[r2SCAN meta-GGA] TaMo3Se7Te (Cm, No. 8), neutral Se vacancy (V_Se) (site 3 of 7), 24-site supercell, all Δμ = 0 relative to the elemental phases (remark: doubtful: it includes the strain energy of another functional's geometry): formation energy E_f = 2.94 eV
[HSE06 hybrid DFT] Au3AgZn4 (R-3m), (11-20) surface, 4.4 Å film: calculated energy band gap = 0.00 eV
[PBEsol0] tetragonal copper cadmium germanium selenide: calculated energy separation between the highest filled and lowest empty states = 1.325 eV
[DFT-LDA] ScNi5 (P6/mmm, No. 191) (remark: doubtful: the smearing may have much effect on the result): largest local spin magnetic moment μ_spin = 0.000 μB
[DFT (PBEsol)] Fe3CoNi (R3m), (11-20) surface, 6.1 Å film (remark: not the ground state): calculated energy band gap = 0.00 eV
[r2SCAN meta-GGA] Mo3Al2C (P4132), Ge substituting for C, 1 in 4: ΔE_sub = 2.05 eV
[vdW-DF-cx] MgV2ZrO6 (R3, No. 146): largest local spin magnetic moment μ_spin = 1.832 μB
[r²SCAN+SOC] K3F2Br (Immm), (100) surface, 8.5 Å film: electron affinity (EA) = 0.90 eV
[HSE12] (100) FeCo5Ni12 surface (Cmmm, No. 65), film thickness 10.4 Å (remark: doubtful: the run may have ended in a false, metastable or unconverged electronic or spin state): density of states within about 0.2 eV of the Fermi energy = 0.151 states/eV per atom, spin polarization around the Fermi energy = 38.53 %, largest local spin magnetic moment μ_spin = 3.510 μB
[r2SCAN meta-GGA] (110) CsCl-type ScZn surface, film thickness 9.3 Å: vacuum work function = 3.88 eV
[r2SCAN meta-GGA] ordered Cd0.125Hg0.75Zn0.125Se (P-42m, No. 111), neutral Hg-on-Se antisite defect (Hg_Se) (next to 3 Hg and 1 Zn), 32-site supercell: calculated energy separation between the highest filled and lowest empty states = 0.152 eV
[MACE-MPA-0 (machine-learned potential)] NbNi4P2 (P42/mnm, No. 136): ΔEf = -0.63 eV atom⁻¹
[HSE06 hybrid DFT] Y6RuI10 (P-1), neutral Ar interstitial, 34-atom cell, from the pure elements (remark: doubtful: it includes the strain energy of another functional's geometry): formation energy E_f = 1.06 eV
[HSE06 hybrid DFT] FeCoNi4 (Pmm2) (remark: doubtful: it includes the strain energy of another functional's geometry): ΔEf = -0.13 eV atom⁻¹
[r2SCAN meta-GGA] NiGa5 (I4/mcm, No. 140): cell parameter a = 6.262 angstrom, length of lattice vector c = 9.628 angstrom
[r2SCAN meta-GGA] (0001) ScPd2In2 surface (P-3m1, No. 164), film thickness 10.9 Å: specific surface energy = 1.04 J/m^2
[rev-vdW-DF2] CdPbS2 (P4/mmm, No. 123): atomic volume = 23.5 Å³/atom
[TASK] RbSbTe2 (R3m, No. 160): calculated energy band gap = 1.32 eV
[r2SCAN meta-GGA] BaLa2Se3 (P-3m1), neutral La-on-Ba antisite, 24-atom cell: density of states within about 0.4 eV of the Fermi energy = 0.542 states/eV per atom
[optPBE-vdW] NbCuIn2 (P4/mmm, No. 123), Nb-site Mo (Mo_Nb), 1/8 substitution: ΔE_sub = 1.03 eV
[DFT (PBEsol)] (110) Li2CdTl surface (F-43m, No. 216), film thickness 9.5 Å: ⟨dNN⟩ = 2.845 angstrom, slab thickness d between the centres of the outermost atoms = 7.853 angstrom, minimum distance between any two atoms = 2.820 angstrom
[HSE06 hybrid DFT] Cs2PbZn2S4 (C2/m, No. 12), S-site Sb (Sb_S) (3-fold site), 1/12 substitution (remark: doubtful: it includes the strain energy of another functional's geometry): ΔE_sub = 2.65 eV
[DFT (PBEsol)] Nb3W5Mo8 (Cmmm, No. 65), Nb-site Zr (Zr_Nb) (site 1 of 2), 16.7% Zr doping: density of states within about 0.4 eV of the Fermi energy = 0.542 states/eV per atom
[DFT (PBEsol)] Mg3TiRh4 (R-3m), (11-20) surface, 6.5 Å film: calculated energy band gap = 0.00 eV